Calculations on the (010) surface of V2TiMoO8 (Cmm2) (9.9 Å film) with r2SCAN yield a magnetic moment per atom of 0.3 μ_B/atom.

Calculations on a neutral Se_Te center (next to 3 Ge) in ordered Sn0.4Ge0.6Se0.4Te0.6 (R3m) (40-site supercell, all Δμ = 0 relative to the elemental phases) with HSE06 (remark: doubtful: it includes the strain energy of another functional's geometry) yield a defect formation energy of -0.2 eV.

With HSE06+D3, we obtain for a sheet of BiSb3S3Te3 (Pm) (1 layer) (remark: doubtful) an IP of 5.5 eV.

With PBEsol, we obtain for the (010) surface of Ge3SSeTe (Cm) (7.9 Å film) an average nearest-neighbour interatomic distance of 2.543 Å, a film thickness measured between the outermost atomic centers of 6.367 Å and a separation of the closest pair of atoms of 2.410 Å.

With r2SCAN, we obtain for a Hf_Rh center in CsCl-type RhIn (Pm-3m) (1/16 substitution) a near-Fermi-level density of states (DOS, window half-width ≈ 0.4 eV) of 0.498 states/eV per atom.

With HSE06, we obtain for a neutral Vac_C center (next to 6 Ta) in ordered Ta1.5Nb1.5WC2 (P3m1) (48 atoms per supercell) a near-Fermi-level density of states (DOS, window half-width ≈ 0.4 eV) of 0.318 states/eV per atom.

Calculations on Pt3Ni5 (P4/mmm) with r2SCAN yield a minimum optical phonon frequency ω_min at the Γ point (imaginary modes negative) of 58.08 1/cm.

Calculations on the (10-10) face of HfN (P6_3/mmc) (thickness t = 8.1 Å) with r2SCAN yield a work function φ of 3.9 eV. Measurements on HfN (Fm-3m) find a work function of 3.7 eV.

With SCAN+rVV10, we obtain for a neutral Cu_Ir center in NbIrCu4 (F-43m) (24-site supercell, all Δμ = 0 relative to the elemental phases) (remark: doubtful: it includes the strain energy of another functional's geometry) a defect formation energy of 1.6 eV.

Calculations on the (100) face of BeCd2SeTe2 (I-4m2) (thickness t = 6.4 Å) with PBEsol yield an IP of 5.1 eV.

With PET-OMat-S (machine-learned potential), we obtain for a neutral Sr_i center in Li2SrSe2 (P-3m1) (30-site supercell, all Δμ = 0 relative to the elemental phases) a defect formation energy of 2.3 eV.

With optB86b-vdW, we obtain for a Ru_Ge center in MgGeAs2 (I-42d) (1/8 substitution) (remark: doubtful: it includes the strain energy of another functional's geometry) a substitutional energy of 1.3 eV.

With HSE06, we obtain for Sn substituting for Ga (site 1 of 2) in Mg3Ga2Si3N8 (P-4) (1 in 4) (remark: doubtful: it includes the strain energy of another functional's geometry) a substitutional energy of 3.7 eV.

Calculations on the (100) face of Y3Co (Pnma) (thickness t = 3.4 Å) with MS1 (remark: doubtful: it includes the strain energy of another functional's geometry) yield a specific surface energy of 1.1 J/m2.

Calculations on Pt2PdNi3 (P3m1) with PBEsol yield a ΔEf of 0.0 eV/atom.

Calculations on NiAg2Cu5 (Pmmm) with LDA (VWN) yield a near-Fermi-level density of states (DOS, window half-width ≈ 0.4 eV) of 0.442 states/eV per atom.